DFT results

* AlClIBr (P1): rVV10 E_f -1.33 eV per atom
* ZrPd4Pt4 (Cm): DFT-PBEsol E_f -0.49 eV per atom
* A15 V3Ni: PET-OMat-S (machine-learned potential) E_f -0.16 eV per atom
* Mo2Si (I4/mcm): optB86b-vdW (remark: doubtful: it includes the strain energy of another functional's geometry) E_f -0.29 eV per atom
* MgGa2Al2 (I4/mmm): DFT-r2SCAN E_f -0.04 eV per atom
* ordered Zr2Sn0.75Ge0.25 (P422): DFT-HSE06 E_f -0.61 eV per atom
* ZrSe2Br2 (C2/m): rVV10 E_f -1.26 eV per atom
* Cd2SnSiSb4 (I-42m): DFT-r2SCAN E_f 0.00 eV per atom
* AuInSTe (Cc): DFT-r2SCAN E_f -0.40 eV per atom
* Au2ZnGeS4 (I-42m): DFT-r2SCAN E_f -0.29 eV per atom
* TiSnTaSe6 (P3m1): DFT-r2SCAN (remark: doubtful: it includes the strain energy of another functional's geometry) E_f -0.84 eV per atom
* TlLiMg3O4 (Cm): MACE-MPA-0 (machine-learned potential) E_f -2.19 eV per atom
* AgInSn (Pmc21): rev-vdW-DF2 (remark: doubtful: it includes the strain energy of another functional's geometry) E_f 0.01 eV per atom
* tetragonal VIr: PET-MAD-S 1.6 (machine-learned potential) E_f -0.55 eV per atom
* Lu6NbO12 (R-3): MACE-MPA-0 (machine-learned potential) E_f -3.58 eV per atom
* NaTiSe2 (I-4m2): MACE-MPA-0 (machine-learned potential) E_f -1.00 eV per atom